Compound; Functional; Length of the new platinum–silicon bond in the first reaction product [angstrom]; Mayer bond order between the newly bonded Pt and Si atoms in the first product; First product's Hirshfeld charge on platinum [e]; r_H–C (new bond in product 2) [angstrom]; Second-product Mayer bond order for the newly created H–C bond
gas-phase silylation Pt(MeCp)(CH3)3 + SiH4 → Pt(MeCp)(SiH3)(CH3)2 + CH4; ωB97X-D3(BJ); 2.28; 0.97; 0.40; 1.10; 1.00